Formula	Symmetry	Theory	Result	lab value
LaPtSb	F-43m	r2SCAN	atomic volume 26.7 Å^3/atom	-
C3U2W	#166	r2SCAN	density ρ 14.76 g/cm³; E_coh 7.22 eV per atom; density of states at the Fermi energy 0.641 per eV per atom	-
B2O5PdSr	#5	r2SCAN	density ρ 4.32 g/cm³; E_hull (compound itself excluded from the hull) 120 meV atom⁻¹; E_coh 5.89 eV per atom	-
KYAgTe4	P4/nmm	r²SCAN+rVV10	calculated Eg 0.00 eV	-
Cu2ZnSnSe4	I-42m	r²SCAN+rVV10	bulk elastic modulus 68 GPa	-
Fe3Li5O8	#12	r²SCAN+U	ΔHf -1.85 eV per atom	-
CsCl-type FRb	-	HSE06	calculated Eg 8.40 eV	FRb (Fm-3m): band gap 10.0 eV (approximate value)
VSi2O6	P42/mnm	PBE	density ρ 4.32 g/cm³; E_hull (compound itself excluded from the hull) 177 meV atom⁻¹; E_coh 6.16 eV per atom	-